Computed values

According to GGA-PBEsol, the point defect V$_\text{Cd}$[0] (site 3 of 3) in cadmium mercury zinc telluride Cd$_{3}$HgZn$_{2}$Te$_{6}$ (space group P3m1, no. 156) (calculated in a cell of 36 atoms) has a computed energy separation between the highest filled and lowest empty states of 0.000 eV.

According to WC, the point defect Cd$_\text{In}$ in yttrium indium oxide Y$_{3}$InO (space group Pm-3m, no. 221) (1-in-8 replacement) has a D(E) averaged from about 0.4 eV below to about 0.4 eV above E$_{F}$ of 0.556 states/eV per atom.

At the MACE-MPA-0+D3(BJ) (machine-learned potential) level, the strontium palladium oxide Sr$_{2}$PdO$_{4}$ (space group Pbam, no. 55) shows a lowest q = 0 optical phonon frequency ν$_{opt}$ (minus sign if imaginary) of 66.30 cm-1.

According to TM, ordered Sc$_{3}$As$_{2}$Se$_{0.5}$S$_{0.5}$ (space group C2, no. 5) (remark: doubtful: it includes the strain energy of another functional's geometry) has an energy of mixing ΔE$_{mix}$ (reference states: Sc$_{3}$As$_{2}$Se and Sc$_{3}$As$_{2}$S, both in space group C2/c) of 0.788 meV atom⁻¹.

At the SevenNet-l3i5 (machine-learned potential) level, the platinum(IV) oxide(001) surface (space group Pa-3, no. 205) (9.8 Å slab) shows an E$_{surf}$ of 1.42 J/m².

According to GGA-PBEsol, the intermetallic VMo$_{2}$(001) surface (space group P2$_{1}$/m, no. 11) (14.9 Å slab) has a D(E) averaged from about 0.2 eV below to about 0.2 eV above E$_{F}$ of 0.689 states/eV per atom.

At the r²SCAN level, a (110) film of Zr3RuO (about 9 Å thick (on the ordered crystal's own axes), with Hf for the outermost Zr) shows a D(E) averaged from about 0.2 eV below to about 0.2 eV above E$_{F}$ of 0.774 states/eV per atom.

At the LDA level, the point defect Ge$_\text{Sb}$ in C$_{2}$PSbTi$_{4}$ (space group P-6m2, no. 187) (1-in-4 replacement) (remark: doubtful: it includes the strain energy of another functional's geometry) shows a substitution energy E$_{sub}$ of -0.66 eV.

According to GGA-PBEsol, the intermetallic CaMgAu$_{2}$(110) surface (space group P4/mmm, no. 123) (4.8 Å slab) (remark: doubtful) has a D(E) averaged from about 0.2 eV below to about 0.2 eV above E$_{F}$ of 0.669 states/eV per atom.

At the rev-vdW-DF2 level, a sheet of ZrS2Br2 (space group P-1) (2 layers) shows an EA of 4.82 eV.

At the PBEsol+SOC level, the intermetallic MnFe$_{7}$(100) surface (space group I4/mmm, no. 139) (3.9 Å slab) (remark: doubtful) shows a D(E) averaged from about 0.2 eV below to about 0.2 eV above E$_{F}$ of 1.662 states/eV per atom, a maximum local spin moment of 2.570 Bohr magnetons and a maximum absolute local orbital moment of 0.060 Bohr magnetons.

According to HSE06, the point defect Mo$_\text{Nb}$[0] (site 2 of 3) in intermetallic Nb$_{3}$W$_{3}$Mo (space group Cm, no. 8) (pure-element reservoirs, 28-atom supercell) (remark: doubtful: it includes the strain energy of another functional's geometry) has a formation energy E$_{f}$ of -0.11 eV.

According to r²SCAN, a film with its surfaces parallel to the (100) planes of intermetallic Mn$_{2}$Hg$_{5}$ (ca. 10 Å thick) (remark: doubtful) has a work function φ of 4.13 eV.

At the GGA-PBEsol level, intermetallic Nb$_{4}$Co$_{3}$ (space group P6/mmm, no. 191) shows an elastic-constant Debye temperature T$_{D}$ of 485.0 K.

According to LDA, the (010) surface of BaSnS3 (space group Pnma) (5.9 Å film) has an EA of 3.68 eV.

At the r²SCAN level, the point defect Au$_\text{Co}$ in intermetallic SrCo$_{2}$Al$_{9}$ (space group P6/mmm, no. 191) (1-in-4 replacement) shows a D(E) averaged from about 0.4 eV below to about 0.4 eV above E$_{F}$ of 0.250 states/eV per atom.

At the r²SCAN level, the (010) surface of HgZn4S2Te3 (space group Cm) (4.1 Å film) shows an E$_{surf}$ of 0.22 J/m².

At the vdW-DF2 level, the point defect Mn$_\text{Zn}$[0] in intermetallic MnAgZn (space group P4/nmm, no. 129) (pure-element reservoirs, 24-atom supercell) (remark: doubtful: it includes the strain energy of another functional's geometry) shows a formation energy E$_{f}$ of 1.91 eV.

At the r²SCAN level, the point defect Ru$_\text{Na}$[0] in sodium strontium ruthenium oxide NaSr$_{2}$RuO$_{6}$ (space group P2$_{1}$/c, no. 14) (calculated in a cell of 40 atoms) shows an average outward displacement of the defect's nearest neighbors of -0.279 Å and a largest displacement of a host atom of 0.319 Å.

According to BEEF-vdW, the ordered Hf$_{0.8}$Ti$_{0.2}$Zn(101) surface (space group P4/mmm, no. 123) (9.5 Å slab) has a work function φ of 4.17 eV.

According to GGA-PBEsol, the point defect Pt$_\text{Nb}$ in cubic double perovskite strontium aluminum niobate (1-in-4 replacement) has a substitution energy E$_{sub}$ of 9.33 eV.

At the SG4 level, the (110) surface of VNi2Al (space group P4/mmm) (9.3 Å film) shows a computed bandgap of 0.00 eV. As measured, bulk VNi2Al (Heusler, Fm-3m) has a band gap of 0 eV (a metal, no gap).

At the BEEF-vdW level, the (100) surface of Mn2Ga5 (space group P4/mbm) (13.0 Å film) shows a work function φ of 4.32 eV.

At the HLE17 level, B substituting for C (site 2 of 5) in TiSi3TaC5 (space group P3m1) (1 in 20) shows a D(E) averaged from about 0.4 eV below to about 0.4 eV above E$_{F}$ of 0.206 states/eV per atom.